Simulation summary

Crystal	Symmetry	Theory	E_form [eV/atom]
SnGeO3	R-3, rhombohedral	vdW-DF-cx	-1.62
CsCaAs	P63/mmc, hexagonal	r²SCAN+rVV10	-0.83